Simulation summary

formula; space group; system; functional; remark; result; expt.
Ag4Zn3; #191; -; r2SCAN meta-GGA; doubtful: the cell's symmetry or starting geometry may have kept it from a lower structure; "lattice constant a 4.949 Å; lattice constant c 5.307 Å"; -
Au2Cu; -; film with its surfaces parallel to the (001) planes, ca. 11 Å thick, outermost gold exchanged for silver; r2SCAN meta-GGA; -; work function 4.3 eV; -
Sn5BiSe6; #12; -; DFT-LDA; -; density of states within about 0.4 eV of the Fermi level 0.298 states/eV per atom; -
Ti3CN2; #129; neutral V_N center (site 2 of 2), 48-atom supercell, elemental reference states; MS-B86bl; doubtful: it includes the strain energy of another functional's geometry; defect formation energy 2.5 eV; -
delafossite CuInO2; -; Mo_Cu center, 1 of 7 replaced; r2SCAN meta-GGA; -; substitution energy 2.0 eV; -
(110)-oriented BaLa2Zn3 surface; #123; 8.0 Å thick film; HSE06 hybrid DFT; -; density of states within about 0.2 eV of the Fermi level 0.750 states/eV per atom; -
(001)-oriented Ti2TaSi6 surface; #21; 19.6 Å thick film; r2SCAN meta-GGA; -; "mean distance to the nearest neighbour 2.561 Å; distance between the film's outermost nuclei 17.53 Å; shortest distance between two atoms 2.515 Å"; -
Ni8Au; I4/mmm; -; EAM (force field); -; "shear modulus (Hill average) 70.65 GPa; Young's modulus (Hill average) 186.1 GPa; elastic constant C11 282.9 GPa; elastic constant C12 82.78 GPa; elastic constant C13 142.4 GPa; elastic constant C33 226.0 GPa"; -
CaHOF; Pmn21; (100) surface, 7.0 Å film; PET-OMAD-S (machine-learned potential); -; surface energy 0.8 J/m²; -
Zr2FeAl3; #166; neutral Zr_Fe center, 24 atoms/cell; HSEsol; -; "density of states within about 0.4 eV of the Fermi level 0.434 states/eV per atom; largest spin moment on one atom 2.909 μB"; -
Co5Pt3Ni6; #156; -; EAM (force field); -; "elastic constant C44 57.18 GPa; Poisson's ratio (Hill average) 0.354"; -
ordered SnTe0.25S1.75; -; two-dimensional (2D) nanosheet; AM05; doubtful; ionization potential 6.3 eV; -
ordered Ba0.8Ca0.2F2; #87; -; r2SCAN meta-GGA; -; "calculated widest gap near the Fermi level 7.343 eV; calculated gap between filled and empty levels 7.343 eV"; -
Ti6InSb2; #189; -; r2SCAN meta-GGA; -; energy of formation -0.4 eV per atom; -
RbBS2; -; film with its surfaces parallel to the (11-20) planes, ca. 8 Å thick, outermost rubidium exchanged for potassium; HSE06 hybrid DFT; -; electron affinity 1.0 eV; -
Ba3SrNb2O9; #164; Cl_O center (6-fold site), 1 of 18 replaced; DFT-LDA; doubtful: it includes the strain energy of another functional's geometry; substitution energy 3.2 eV; -
(110)-oriented CsCl-type LaTl surface; #221; 13.9 Å thick film; HSE06 hybrid DFT; doubtful: it includes the strain energy of another functional's geometry; surface energy 0.8 J/m²; -
Ti8V4Pd3Au; #8; -; r2SCAN meta-GGA; -; energy of formation -0.3 eV per atom; -
AgCuZnSiTe4; #82; -; SG4; -; calculated gap between filled and empty levels 0.154 eV; -
(010)-oriented Sc4NS surface; #12; 6.7 Å thick film; HSE06 hybrid DFT; -; work function 3.2 eV; -
ordered Cd0.375Zn0.625S0.25Te0.75; #8; Au_Cd center (next to 1 S and 3 Te), 1 of 6 replaced; DFT (PBEsol); -; substitution energy 1.2 eV; -
La6Al2NO; #225; Pb_Al center, 1 of 8 replaced; r²SCAN+SOC; -; density of states within about 0.4 eV of the Fermi level 0.524 states/eV per atom; -
(010)-oriented VCr2 surface; #63; 6.1 Å thick film; PET-OMat-S (machine-learned potential); -; surface energy 3.0 J/m²; -
CdIn2Se4; Fmm2; Sn substituting for In (site 2 of 2), 1 in 8; rVV10; doubtful: it includes the strain energy of another functional's geometry; substitution energy 0.8 eV; -
(110)-oriented Zr5Zn4Ga surface; #123; 6.5 Å thick film; DFT-LDA; doubtful: it includes the strain energy of another functional's geometry; surface energy 1.8 J/m²; -
ordered Sr0.5Ca0.5InAlTe4; #89; -; HLE17; -; calculated band gap 1.0 eV; -
SiTe; R-3m; sheet, 1 layer; rev-vdW-DF2; -; calculated band gap 0.0 eV; bulk SiTe (amorphous): optical gap 1.24 eV (mobility edge to mobility edge transition, pump-probe reflectivity)
ordered MgZr0.5Ti0.5N2; #10; Ta_Zr center, 1 of 4 replaced; mTASK; -; "calculated widest gap near the Fermi level 1.275 eV; calculated gap between filled and empty levels 0.000 eV"; -
Ta4AlC3 MAX phase; -; Cd_Al center, x_Cd = 25%; r2SCAN meta-GGA; -; "lattice constant a 3.127 Å; lattice constant c 24.38 Å; mean distance from the doped site to its 12 nearest neighbours 3.091 Å; change in volume per atom 0.952 %"; -
Hf3SiO8; P-43m; neutral O vacancy (4-fold site), 48-atom cell, from the pure elements; DFT-LDA; doubtful: it includes the strain energy of another functional's geometry; defect formation energy 6.6 eV; -
Nb9Pd25Ge2; #5; dopants on mutually distant sites; optB88-vdW; doubtful: it includes the strain energy of another functional's geometry; interaction energy of the pair (negative for attraction) 0.876 eV; -
Mg2Ir5B2Ge; #127; C_B center, 1 of 8 replaced; HSE06 hybrid DFT; -; density of states within about 0.4 eV of the Fermi level 0.114 states/eV per atom; -